Computed values

reaction of HF with Si(OH)3(NHSiF3) in water to give SiF3(NH2) and SiF(OH)3, pure water as a continuum only, non-dissociated solutes at 1 mol/L
functional: PBE0-D3(BJ)/SMD//B3LYP-D4
remark: checked against only a few measurements; the continuum hydrates HF too weakly
Gibbs energy of reaction at 25 °C: -75.7 kJ/mol

TiO2 (rutile phase, 8-f.u. supercell, 1 Ti replaced with Ge), strained (110) film, lattice-matched in plane to IrO2, space group No. 8, Cm
functional: GGA-PBEsol
remark: not checked against measurements; for one orientation of the dopants
lowest zone-center optical phonon (24-atom cell, no LO-TO splitting): 46 cm-1
highest zone-center optical phonon (24-atom cell, no LO-TO splitting): 823 cm-1

gaseous RuH2Cl2⁺, quartet, rearranged, cation of: dichlorodihydridoruthenium
functional: r2SCAN-D4//ωB97X-D3(BJ)
electronic energy of the doublet relative to the quartet: 0.65 eV

amorphous In-Ga-Zn oxide (In:Ga:Zn = 1:1:4), O atom (bonded to 3 In and 1 Zn at 2.06 to 2.33 Å), defect-free, quenched sample 2
functional: LAK on r2SCAN geometries
remark: such values missed their lab check; a learned potential made the glass
quadrupole coupling C_Q of ¹⁷O: -2.36 MHz

the reaction ScI* → Sc* + I* on Al/Sc-terminated Al3Sc(111)
functional: rev-vdW-DF2
remark: this method puts whole depositions too far uphill
reaction energy (each species adsorbed separately): 0.83 eV

amorphous phase of In-Ga-Zn-O with 1:3:2 cation stoichiometry, In atom (bonded to 5 O; 2.22 Å from the defect) at an O vacancy (charge +2; the missing O was bonded to 2 In and 2 Zn; nearest metals In at 2.0 Å, In at 2.2 Å, Zn at 2.7 Å, Zn at 3.2 Å and Zn at 3.7 Å)
functional: r²SCAN
remark: not checked against measurements; a learned potential made the glass; without the cell's charged background, about 0.2 eV higher per unit of positive charge; with the core hole its sign may differ
initial-state In 1s binding-energy shift (relative to its element's mean in the defect-free film): 0.56 eV
initial-state In 1s binding-energy shift (relative to the same atom without the defect): 0.20 eV

β-Si3N4 (0001) facet functionalized with NH2 at 6.0/nm² and NH at 6.0/nm², Si atom (in Cl2Si; bonded to 2 Cl, and to N of the surface) of the adsorbed product of the step N-SiCl3* + H → N-SiCl2* + HCl (earlier: SiCl4 binds at N-H and loses Cl as HCl), coverage 0.67 × 10¹⁴ cm⁻²
functional: PBEsol ΔSCF on r2SCAN+rVV10 geometries
remark: not checked against measurements; the product may have lower forms; less sure, as electrons probably drifted into a level that the hole pulls down
core-level Si 2p3/2 binding-energy shift (relative to Si bonded to 4 Cl in gaseous SiCl4): -3.89 eV

(110) facet of CsCl-type RuSi, Ru/Si-terminated, with adsorbed NH, simulation cell of 0.97 nm² in the surface plane
functional: rev-vdW-DF2
remark: the surface itself rearranges
work function (16.5 per nm²): 3.01 eV
mean Bader charge per adsorbate (16.5 per nm²): -1.27 e

clean p(2×2)-reconstructed Ge(100) surface with asymmetric dimers compared with amorphous SiO2 bearing 4.1 OH groups per nm², initial uptake of PCl3 with no inhibitor, P_prec = 10 Pa
functional: transition-state theory on optB88-vdW//r2SCAN+rVV10 (no better than guessing on published processes)
remark: r2SCAN+rVV10 missed its lab check on sticking probabilities; first steps on ideal surfaces, not a film's selectivity; one patch of a glass that a learned potential made; the limits are for a further step that takes 1 s or no time; the slab has a lower form; this approach missed its lab check on selectivity; uptake on bare Ge may be too low
lower limit of log10 of the uptake rate on bare Ge over that on SiO2 (400 °C): 7.3
lower limit of log10 of the uptake rate on bare Ge over that on SiO2 (500 °C): 4.8
lower limit of log10 of the uptake rate on bare Ge over that on SiO2 (600 °C): 2.8
upper limit of log10 of the uptake rate on bare Ge over that on SiO2 (400 °C): 8.6
upper limit of log10 of the uptake rate on bare Ge over that on SiO2 (500 °C): 7.7
upper limit of log10 of the uptake rate on bare Ge over that on SiO2 (600 °C): 6.8

gas-phase dissociation NbEtCl4⁺ → NbEtCl3⁺ + Cl
functional: ωB97M-V//ωB97X-D3(BJ)
remark: not checked against measurements
dissociation energy at 0 K: 1.68 eV

InGaZnO4 (P2/m, No. 10), defect pair of a Mg substitutional on Zn and the O self-interstitial, Ga and Zn ordered in rows, charge +1, spin 1/2, about Cs symmetry, nucleus: Mg with 6 O at 1.97 to 2.13 Å, part of the defect, 2.12 Å from the atom with the most spin
functional: PBEsol on HSE06 geometries
quadrupole coupling eQVzz/h of ²⁵Mg: 4.01 MHz
net spin on the atom (in its Voronoi cell): -0.003 electrons

BBr(SH)⁻ + Br dissociation channel of electron attachment to an isolated BBr2(SH) molecule
functional: ωB97M-V//ωB97X-D3(BJ)
remark: not checked against measurements
thermochemical threshold energy at 0 K: 2.90 eV

polar orthorhombic (Pca21) ZrO2 with Si on 6.25% of the cation sites, zero pressure, single Zr30Si2O64 SQS realization, uniform (no nucleation or domain walls) switching via Pbcm with through-plane O displacement past the cations
functional: r2SCAN+rVV10
mean travel of the anions relative to the cations: 0.835 Å
effective charge of an anion over its travel: -2.02 e

SiGe (space group F-43m) doped with 8.7×10²⁰ cm⁻³ B occupying 3.7% of the Si sublattice, ordered alloy, neutral dopants in a periodic supercell, undoped r2SCAN lattice parameters, without SOC
functional: LAK on r2SCAN geometries
remark: not checked against measurements
Fermi level below the valence band edge: 0.319 eV
Fermi level below the conduction band edge: 1.414 eV

gas-phase dissociative ionization e⁻ + Cu(acac)(NCMe) → Cu(NCMe) + acac⁺ (rearranged) + 2 e⁻, NCMe: acetonitrile, acac: acetylacetonato
functional: r2SCAN-D4//ωB97X-D3(BJ)
remark: not checked against measurements
thermochemical threshold energy at 0 K: 12.70 eV

gas-phase dissociative ionization e⁻ + SnCl3(acac) → SnCl3⁺ + acac + 2 e⁻, acac: acetylacetonato
functional: r2SCAN-D4//ωB97X-D3(BJ)
remark: not checked against measurements
thermochemical threshold energy at 0 K: 11.77 eV